According to r2SCAN+SOC, Bi_Ti (6-fold site) in Ti₄ZnN₃ in P6₃/mmc, no. 194 (with 12.5% bismuth) has a density of states within about 0.4 eV of the Fermi energy of 0.429 states/eV per atom.
At the r2SCAN level, Ta_Sc in Sc₂AgZn in P4/mmm, no. 123 (1-in-16 replacement) shows a density of states within about 0.4 eV of the Fermi energy of 0.786 states/eV per atom.
According to r2SCAN+SOC, neutral In_Zn in Zr₂ZnIn in P4/mmm, no. 123 (supercell size: 32 atoms) has a density of states within about 0.4 eV of the Fermi energy of 0.750 states/eV per atom.
According to r2SCAN+D3(BJ), Ge substituting for Cu in Ti4Cu2O in Fd-3m (1 in 8) has a density of states within about 0.4 eV of the Fermi energy of 0.678 states/eV per atom, a spin polarisation of the electronic states near the Fermi level of -16.03 %, a total spin moment ms of the cell of 5.458 μ_B and a largest single-site spin moment (m_max) of 0.459 μ_B.
According to HSE06, Hf₂Zr₃NbN₆ in P4mm, no. 99 has a density of states within about 0.4 eV of the Fermi energy of 0.277 states/eV per atom.
According to HSE06, AuIn2 in Fm-3m (remark: doubtful) has a density of states within about 0.4 eV of the Fermi energy of 0.270 states/eV per atom.
At the rMS-RPBEl level, CaMg5La2 in C2/m shows a density of states within about 0.4 eV of the Fermi energy of 0.835 states/eV per atom.
According to vdW-DF-cx, RuCu₃Al₄ in P4/mmm, no. 123 has a density of states within about 0.4 eV of the Fermi energy of 0.343 states/eV per atom.
According to GAM, Pt_Au (site 4 of 5) in MgAu₁₄Al in P4/mmm, no. 123 (1-in-28 replacement) has a density of states within about 0.4 eV of the Fermi energy of 0.323 states/eV per atom.
At the PBEsol level, Sc substituting for Nb in TaNb2C2 in R-3m (1 in 14) shows a density of states within about 0.4 eV of the Fermi energy of 0.365 states/eV per atom.
At the GFN1-xTB (tight binding) level, N_C (site 1 of 4) in disilicon carbide in Cm, no. 8 (1-in-12 replacement) shows a density of states within about 0.4 eV of the Fermi energy of 0.208 states/eV per atom.
At the HISS level, Hf_Ta (site 1 of 2) in 6R-tantalum disulphide (1-in-8 replacement) (remark: doubtful: the cells may differ in a second way, such as a distortion that only some of them made, so their differences needn't come from the stated change) shows a density of states within about 0.4 eV of the Fermi energy of 0.318 states/eV per atom.